Calculated properties

Mg at the Σ5 (310)[001] symmetric tilt grain boundary in fcc Cu, one solute atom per 0.81 nm²
functional: r²SCAN
remark: this method missed its lab check
min E_seg vs. substitutional solute in bulk Cu (E_seg < 0: segregation favored): -0.93 eV